First-principles data

Mn2Co4TlGa (R-3m, No. 166), Li-for-Mn substitution, 1 in 8 / PBE / net spin magnetisation per cell: 31.53 Bohr magnetons / max. atomic spin moment ms: 2.807 Bohr magnetons
β-trigermanium tetranitride, neutral F interstitial, 28-atom cell / r2SCAN+D3(BJ) / net spin magnetisation per cell: 1 Bohr magnetons / max. atomic spin moment ms: 0.259 Bohr magnetons
Ba3Hf2SnO9 (P4/mmm, No. 123), N-for-O substitution (site 2 of 4), 11.1% N / PBEsol / net spin magnetisation per cell: 1 Bohr magnetons / max. atomic spin moment ms: 0.515 Bohr magnetons
HfSSe, neutral vacant Hf site (next to 4 S and 2 Se) in a sheet, 36-atom cell / PBE (remark: doubtful: the moment doesn't fit the electron count, so bands are partly filled on this k-mesh) / net spin magnetisation per cell: 1.52 Bohr magnetons / max. atomic spin moment ms: 0.226 Bohr magnetons